Simulation summary

[transition-state theory on rev-vdW-DF2//r²SCAN+rVV10] clean Cu(111) surface, reaction Si2Cl6 → Si2Cl5* + Cl* at a full inhibitor layer of butanethiol (bound by BuSH → C4H9S* + ½ H2; 6.1 per nm²), less one molecule per cell,, 1.48 nm² cell, gas at 10 Pa (remark: not checked against measurements; the inhibitors move aside, over an unknown barrier; the product can fall back, so it assumes a further step that takes 1 s; with estimated vibrations): log10 of the net rate per site in s⁻¹, ignoring competing reactions (250 °C) = -26.1, log10 of the net rate per site in s⁻¹, ignoring competing reactions (400 °C) = -23.1, log10 of the net rate per site in s⁻¹, ignoring competing reactions (550 °C) = -21.1
[r²SCAN] YAl3N4 [No. 8], Si dopant on a N site (Si_N), an ordered alloy, on the 2a site with 4 Al neighbours at a mean 2.02 Å (remark: this charge state isn't settled): distance from the Si atom to its nearest neighbour, Al (charge 0) = 2.41 Å, displacement of the Si atom from the lattice site (charge 0) = 0.23 Å, distance from the Si atom to its nearest neighbour, Al (charge -1) = 2.36 Å, displacement of the Si atom from the lattice site (charge -1) = 0.15 Å
[transition-state theory on r²SCAN+rVV10] amorphous HfO2 with 6.7 OH per nm², reaction O-H* + AlMe2(OiPr) → O-AlMe2* + iPrOH (AlMe2(OiPr) = isopropoxodimethylaluminium), 1.19 nm² cell, gas at 10 Pa (remark: this method missed its lab check on sticking probabilities; one patch of a glass that a learned potential made): log10 of the reaction probability per collision (250 °C) = 0.0
[r²SCAN] a-InGaZnO4 obtained at a quenching rate of 270 K ps⁻¹, Ga atom (bonded to 4 O; 3.54 Å from the defect) at an O vacancy holding one H (charge -1; as H on metal; the missing O was bonded to 1 In, 1 Ga and 2 Zn; nearest metals Zn at 1.8 Å, In at 2.0 Å, Ga at 2.2 Å, Zn at 2.3 Å and In at 3.4 Å) (remark: such values missed their lab check; a learned potential made the glass; it may ionize in a larger cell; metals trap two of the electrons, and in HSE06 such forms are almost never as stable as charge +1; includes a lasting rearrangement of the glass): quadrupole coupling C_Q of ⁷¹Ga = -23.1 MHz, field-gradient asymmetry η = 0.46
[HSE] 2H-AlN, B dopant on an Al site (B_Al), in its lowest form at each charge (remark: not checked against measurements): relaxation volume (charge +1, Fermi level at the valence band top) = -4.7 Å³, relaxation volume (charge +1, Fermi level at the conduction band bottom) = 2.3 Å³, slope of the formation energy with tensile biaxial strain in the (001) plane (charge +1, Fermi level at the valence band top) = 169 meV/%, slope of the formation energy with tensile strain under uniaxial stress along [100] (charge +1, Fermi level at the valence band top, minimum over orientations) = 35 meV/%, slope of the formation energy with tensile strain under uniaxial stress along [100] (charge +1, Fermi level at the valence band top, maximum over orientations) = 110 meV/%
[rev-vdW-DF2//r²SCAN+rVV10] hydroxylated α-cristobalite SiO2(101) with 4.9 single silanols per nm², etch step (*NH)2(*O)SiF + HF(g) + HF(g) → (*NH)(*O)SiF2···*NH2 + HF(g) (HF adding across the Si-N back bond, with a second HF as the proton's relay; NH in place of two of the site's O neighbours), 1.63 nm² cell (remark: not checked against measurements): co-adsorption energy of both molecules before reaction (negative if bound) = -1.03 eV, reaction energy (from the separated reactants to the separated products) = -0.30 eV, reaction energy (from the separated reactants to the separated products, at the best site found) = -0.41 eV, reaction energy (from the separated reactants to the adsorbed products, before desorption) = -0.92 eV
[harmonic transition-state theory on rev-vdW-DF2] reaction Ir(hfac)(CO)2* + H* → Ir(CO)2* + Hhfac* on Ir(111), Hhfac: hexafluoroacetylacetone (enol), hfac: hexafluoroacetylacetonate (remark: this method missed its lab check on barriers; the saddle is only one stage's, and another may be higher; DFT didn't follow the whole path): log10 of the forward rate constant in s⁻¹ (200 °C, per site at unit coverages) = 2.8, log10 of the forward rate constant in s⁻¹ (300 °C, per site at unit coverages) = 4.6, log10 of the forward rate constant in s⁻¹ (400 °C, per site at unit coverages) = 5.8, log10 of the backward rate constant in s⁻¹ (300 °C, per site at unit coverages) = 5.9
[GGA-PBEsol] NiAl [No. 221], in shear on (110) along [1-11], other stresses relaxed: true shear stress (at 35% shear strain) = 9.25 GPa, true shear stress (at 36.8% shear strain) = 9.05 GPa, true shear stress (at 38.5% shear strain) = 8.77 GPa
[ωB97X-D3(BJ)] gaseous SiH3(CH2SiMe3), name: (trimethylsilylmethyl)silane: Hirshfeld charge on the central Si atom = 0.30 e, Hirshfeld charge on each lone H on the central Si = -0.08 e, Hirshfeld charge on the trimethylsilylmethyl ligand = -0.05 e
[vdW-DF2] MeOH adsorbed on Mo(110), with half a layer of O in threefold hollows (2×1), coverage 0.89 per nm², intact: shortest bond from adsorbate O to surface Mo = 2.59 Å
[DFT-LDA] polar orthorhombic (space group No. 29) ZrO2 co-substituted with Gd (6.25% of cation sites) and Ge (3.12% of cation sites) plus compensating O-site vacancies (1.56% of O sites), stress-free, one quasi-random Zr29Gd2GeO63 cell, uniform polarization reversal through the tetragonal structure (remark: not checked against measurements): energy of the reversed state relative to the start, with the dopants left in place = 23.0 meV per formula unit, spontaneous polarization (half the charge switched along c) = 45.2 μC/cm²
[r²SCAN] W at the Σ3 (111)[1-10] symmetric tilt grain boundary in fcc Rh, one solute atom per 0.75 nm² (remark: only its sign was checked against measurements; the host has moments that may be an artifact): Rice-Wang change in the work of separation per solute atom (negative if embrittling) (solute at its most stable site on either fracture surface) = -0.30 eV, change in the work of separation per area (solute at its most stable site on either fracture surface) = -0.06 J/m²
[r²SCAN+rVV10] one Hf atom on free-standing monolayer 1T-ZrS2 with one S vacancy in the upper face, where it lands from below: Bader charge of Hf = 1.23 e, Hirshfeld moment of Hf = 0.00 μB, net spin moment = 0 μB, shortest Hf-S distance = 2.39 Å, shortest Hf-Zr distance = 3.06 Å
[r²SCAN] amorphous oxide with a metal composition of In:Ga:Zn = 3:1:2, O atom (bonded to 1 In, 1 Ga and 1 Zn; 2.89 Å from the defect) at an O vacancy holding one H (charge +1; as H on metal; the missing O was bonded to 4 In; nearest metals In at 2.0 Å, In at 2.3 Å, In at 2.4 Å, In at 2.4 Å and In at 3.4 Å) (remark: not checked against measurements; a learned potential made the glass; the structure isn't a minimum in HSE06; includes a lasting rearrangement of the glass; without the cell's charged background, about 0.2 eV higher per unit of positive charge; with the core hole its sign may differ): initial-state O 1s binding-energy shift (relative to its element's mean in the defect-free film) = 0.07 eV, initial-state O 1s binding-energy shift (relative to the same atom without the defect) = 0.22 eV
[harmonic transition-state theory on rev-vdW-DF2] the reaction Al(acac)I* → Al(acac)* + I* on Al-terminated θ-CuAl2(001), acac: acetylacetonate (remark: this method missed its lab check on barriers; the surface itself rearranges): log10 of the forward rate constant in s⁻¹ (200 °C) = 6.6, log10 of the forward rate constant in s⁻¹ (300 °C) = 7.7, log10 of the forward rate constant in s⁻¹ (400 °C) = 8.5, log10 of the backward rate constant in s⁻¹ (300 °C, per site at unit coverages) = 12.3
[transition-state theory on PBE0-D3(BJ) with Lindemann falloff] gas-phase reaction Al(Me-amd)(CH3)2 → Al(CH3NC(CH2)NCH3)(CH3) + CH4, Me-amd: N,N'-dimethylacetamidinate (remark: the same calculation in ωB97M-V missed its lab check on main-group rates): log10 of the rate constant in s⁻¹ (300 °C, in 100 Pa of N2) = -10.7